First-principles data

Hf2TaCN [R3m] by DFT (PBEsol) (remark: without LO-TO splitting) → top zone-centre optical mode 604 1/cm
CuAgGa2Se2Te2 [P1] by PET-OMat-S (machine-learned potential) (remark: without LO-TO splitting) → top zone-centre optical mode 217 1/cm
Ta2CrIr [P4/mmm] by DFT (r2SCAN) (remark: without LO-TO splitting) → top zone-centre optical mode 283 1/cm
AgInSn2 [P4/mmm] by PET-MAD-S 1.6 (machine-learned potential) → isotropic shear modulus μ (Hill approximation) 8.29 GPa, Hill-averaged Young's modulus 23.49 GPa, C11 69.02 GPa, C12 41.01 GPa, C13 42.84 GPa, C33 46.33 GPa
Y2RhAuAl4 [Amm2] by DFT (LDA) → density of states within about 0.2 eV of the Fermi energy 0.437 states/eV per atom
MgGeSb2 [I-42d], pressurized to 1.5 GPa by DFT (PBEsol) → min. optical phonon freq. at Γ (imag. as negative) 28.07 1/cm
CaVO2 [R-3m] by MS-B86bl (remark: not the ground state) → net spin moment 0.75 μB/atom
TlPbGaF6 [P3] by MS2 → formation enthalpy -2.21 eV/atom
AsNO [Cc] by G0W0+BSE → binding energy of the first direct exciton 0.903 eV, photon energy of the first optically allowed exciton resonance 4.628 eV, real part of the complex refractive index at 589 nm with excitonic effects 1.983
Pd4Se3S5 [P3m1] by HSE06+D3(BJ) → cell volume per atom 17.0 Å^3/atom
AuAlSiSe4 [I-4] by PET-OMat-S (machine-learned potential) → isotropic shear modulus μ (Hill approximation) 17.08 GPa, Hill-averaged Young's modulus 44.11 GPa, C11 48.72 GPa, C12 22.27 GPa, C13 31.41 GPa, C33 52.60 GPa
Ta2Al3In [Fmmm] by optB88-vdW (remark: without LO-TO splitting) → top zone-centre optical mode 336 1/cm
InGa3PAs3 [R3m], under uniaxial strain of +2% in the [1-100] direction by CHGNet 0.3.0 (machine-learned potential) → cell volume per atom 24.3 Å^3/atom
ScGe2TaO6 [Amm2] by TASK → reciprocal of the direction-averaged inverse hole effective mass 0.901 m_0
Pt2PdGa [Fmmm] by DFT (r2SCAN) → ρ(300 K) 22.4 micro-ohm cm
In2GaAlAs4 [R3m], using the In2GaAlP4 cell parameters by PBEsol+D3 → computed energy band gap 0.61 eV
AuB3 [P-6m2], using the IrB3 cell parameters by r2SCAN+SOC → computed energy band gap 0.00 eV
TaSi [Cmcm] by hybrid DFT (HSE06) (remark: doubtful) → Fermi-surface average of vF 6.881 10⁵ m/s
TlCu3O2 [P2] by DFT (r2SCAN) → formation enthalpy -0.50 eV/atom
W2Nb2CN [P3m1] by hybrid DFT (HSE06) → computed energy band gap 0.00 eV
CdZn4S5 [R3m], +1.8% shear strain between [0001] and [11-20] by DFT (PBEsol) (remark: without LO-TO splitting) → top zone-centre optical mode 343 1/cm
CaMn2P2 [P-3m1], under uniaxial strain of -0.75% in the [0001] direction by DFT (LDA) → net spin moment 0.81 μB/atom
AlNi2 [I4/mmm] by HISS (remark: without LO-TO splitting) → top zone-centre optical mode 331 1/cm
ZrTa2Ge2Si4 [C222] by r2SCAN+SOC → density of states within about 0.2 eV of the Fermi energy 0.198 states/eV per atom